DFT (r2SCAN) predicts that Sc3AgO in I4/mcm (remark: without scattering by electrons; metallic, and in good metals electrons carry most of the heat; the lattice part leaves out scattering by electrons, so may be too high) has a lattice thermal conductivity κ_a at 300 K from r2SCAN BTE calculations of 4.31 W/m·K, a phonon thermal conductivity along b at 300 K from r²SCAN Boltzmann transport calculations of 4.31 W/m·K, a κ_ph ∥ c (300 K, BTE, r2SCAN) of 5.09 W/m·K, an isotope-pure κ_ph at T = 300 K, averaged over directions (BTE, r2SCAN) of 4.58 W/m·K and a r2SCAN Boltzmann-transport lattice thermal conductivity κ_l along the best-conducting direction at 300 K of 5.09 W/m·K.

r2SCAN+rVV10 gives Ag2In2Te3Se in C2 a lattice thermal conductivity κ_a at 300 K from r2SCAN BTE calculations of 1.16 W/m·K, a phonon thermal conductivity along b at 300 K from r²SCAN Boltzmann transport calculations of 1.07 W/m·K, a κ_ph ∥ c (300 K, BTE, r2SCAN) of 1.11 W/m·K, a phonon MFP at 50% of cumulative κ_L at 300 K from the Boltzmann transport equation with r2SCAN of 51.2 nm, an isotope-pure κ_ph at T = 300 K, averaged over directions (BTE, r2SCAN) of 1.11 W/m·K and a four-phonon scattering fraction for heat-carrying modes at 300 K from the Boltzmann transport equation with r2SCAN of 29.2 %.

DFT (r2SCAN) gives Ti8O13 in R-3 a lattice thermal conductivity κ_a at 300 K from r2SCAN BTE calculations of 2.48 W/m·K, a phonon thermal conductivity along b at 300 K from r²SCAN Boltzmann transport calculations of 2.48 W/m·K, a κ_ph ∥ c (300 K, BTE, r2SCAN) of 2.81 W/m·K, a phonon MFP at 50% of cumulative κ_L at 300 K from the Boltzmann transport equation with r2SCAN of 27.4 nm, an isotope-pure κ_ph at T = 300 K, averaged over directions (BTE, r2SCAN) of 2.59 W/m·K and a four-phonon scattering fraction for heat-carrying modes at 300 K from the Boltzmann transport equation with r2SCAN of 7.0 %.

r2SCAN+rVV10 predicts that Ga4GeSb2Te in I-42m has a lattice thermal conductivity κ_a at 300 K from r2SCAN BTE calculations of 14.02 W/m·K, a phonon thermal conductivity along b at 300 K from r²SCAN Boltzmann transport calculations of 14.02 W/m·K, a κ_ph ∥ c (300 K, BTE, r2SCAN) of 12.33 W/m·K, a phonon MFP at 50% of cumulative κ_L at 300 K from the Boltzmann transport equation with r2SCAN of 125.4 nm, an isotope-pure κ_ph at T = 300 K, averaged over directions (BTE, r2SCAN) of 13.75 W/m·K and a 4-phonon to total scattering rate ratio τ_4ph⁻¹/τ_tot⁻¹ for heat-carrying modes at 300 K (r2SCAN with dispersion correction) of 11.4 %.

DFT (r2SCAN) predicts that YIn(BO3)2 in R-3 has a lattice thermal conductivity κ_a at 300 K from r2SCAN BTE calculations of 11.02 W/m·K, a phonon thermal conductivity along b at 300 K from r²SCAN Boltzmann transport calculations of 11.02 W/m·K, a κ_ph ∥ c (300 K, BTE, r2SCAN) of 9.34 W/m·K, a phonon MFP at 50% of cumulative κ_L at 300 K from the Boltzmann transport equation with r2SCAN of 45.5 nm, an isotope-pure κ_ph at T = 300 K, averaged over directions (BTE, r2SCAN) of 10.56 W/m·K and a four-phonon scattering fraction for heat-carrying modes at 300 K from the Boltzmann transport equation with r2SCAN of 4.9 %.

DFT (r2SCAN) predicts that BeZnGe2As4 in I-4 has a lattice thermal conductivity κ_a at 300 K from r2SCAN BTE calculations of 29.40 W/m·K, a phonon thermal conductivity along b at 300 K from r²SCAN Boltzmann transport calculations of 29.40 W/m·K, a κ_ph ∥ c (300 K, BTE, r2SCAN) of 26.01 W/m·K, a phonon MFP at 50% of cumulative κ_L at 300 K from the Boltzmann transport equation with r2SCAN of 296.9 nm, an isotope-pure κ_ph at T = 300 K, averaged over directions (BTE, r2SCAN) of 29.58 W/m·K and a four-phonon scattering fraction for heat-carrying modes at 300 K from the Boltzmann transport equation with r2SCAN of 7.4 %.

DFT (r2SCAN) predicts that BiRhSe in P2_13 has a lattice thermal conductivity κ_a at 300 K from r2SCAN BTE calculations of 10.44 W/m·K, a phonon thermal conductivity along b at 300 K from r²SCAN Boltzmann transport calculations of 10.44 W/m·K, a κ_ph ∥ c (300 K, BTE, r2SCAN) of 10.44 W/m·K, a phonon MFP at 50% of cumulative κ_L at 300 K from the Boltzmann transport equation with r2SCAN of 101.3 nm, an isotope-pure κ_ph at T = 300 K, averaged over directions (BTE, r2SCAN) of 10.60 W/m·K and a four-phonon scattering fraction for heat-carrying modes at 300 K from the Boltzmann transport equation with r2SCAN of 3.3 %.

DFT (r2SCAN) gives CuMg2InSe4 in Cm a lattice thermal conductivity κ_a at 300 K from r2SCAN BTE calculations of 3.85 W/m·K, a phonon thermal conductivity along b at 300 K from r²SCAN Boltzmann transport calculations of 4.42 W/m·K, a κ_ph ∥ c (300 K, BTE, r2SCAN) of 3.22 W/m·K, a phonon MFP at 50% of cumulative κ_L at 300 K from the Boltzmann transport equation with r2SCAN of 68.4 nm, an isotope-pure κ_ph at T = 300 K, averaged over directions (BTE, r2SCAN) of 3.90 W/m·K and a four-phonon scattering fraction for heat-carrying modes at 300 K from the Boltzmann transport equation with r2SCAN of 16.0 %.

DFT (r2SCAN) gives Tb2PbTe in I4_1/amd (remark: without scattering by electrons; metallic, and in good metals electrons carry most of the heat; the lattice part leaves out scattering by electrons, so may be too high) a lattice thermal conductivity κ_a at 300 K from r2SCAN BTE calculations of 15.61 W/m·K, a phonon thermal conductivity along b at 300 K from r²SCAN Boltzmann transport calculations of 15.61 W/m·K, a κ_ph ∥ c (300 K, BTE, r2SCAN) of 10.16 W/m·K, an isotope-pure κ_ph at T = 300 K, averaged over directions (BTE, r2SCAN) of 13.92 W/m·K and a r2SCAN Boltzmann-transport lattice thermal conductivity κ_l along the best-conducting direction at 300 K of 15.61 W/m·K.

DFT (r2SCAN) predicts that ordered Ge0.5Si0.5O2 in I-4 has a lattice thermal conductivity κ_a at 300 K from r2SCAN BTE calculations of 13.17 W/m·K, a phonon thermal conductivity along b at 300 K from r²SCAN Boltzmann transport calculations of 13.17 W/m·K, a κ_ph ∥ c (300 K, BTE, r2SCAN) of 8.99 W/m·K, a phonon MFP at 50% of cumulative κ_L at 300 K from the Boltzmann transport equation with r2SCAN of 20.0 nm, an isotope-pure κ_ph at T = 300 K, averaged over directions (BTE, r2SCAN) of 11.88 W/m·K and a four-phonon scattering fraction for heat-carrying modes at 300 K from the Boltzmann transport equation with r2SCAN of 40.0 %.

r2SCAN+rVV10 predicts that ScInTe3 in Cmc2_1 has a lattice thermal conductivity κ_a at 300 K from r2SCAN BTE calculations of 4.12 W/m·K, a phonon thermal conductivity along b at 300 K from r²SCAN Boltzmann transport calculations of 0.65 W/m·K, a κ_ph ∥ c (300 K, BTE, r2SCAN) of 2.94 W/m·K, a phonon MFP at 50% of cumulative κ_L at 300 K from the Boltzmann transport equation with r2SCAN of 52.8 nm, an isotope-pure κ_ph at T = 300 K, averaged over directions (BTE, r2SCAN) of 2.60 W/m·K and a four-phonon scattering fraction for heat-carrying modes at 300 K from the Boltzmann transport equation with r2SCAN of 10.7 %.

DFT (r2SCAN) gives Hg(OH)F in P2_12_12_1 a lattice thermal conductivity κ_a at 300 K from r2SCAN BTE calculations of 1.69 W/m·K, a phonon thermal conductivity along b at 300 K from r²SCAN Boltzmann transport calculations of 0.99 W/m·K, a κ_ph ∥ c (300 K, BTE, r2SCAN) of 4.04 W/m·K, a phonon MFP at 50% of cumulative κ_L at 300 K from the Boltzmann transport equation with r2SCAN of 10.6 nm, an isotope-pure κ_ph at T = 300 K, averaged over directions (BTE, r2SCAN) of 2.25 W/m·K and a four-phonon scattering fraction for heat-carrying modes at 300 K from the Boltzmann transport equation with r2SCAN of 16.3 %.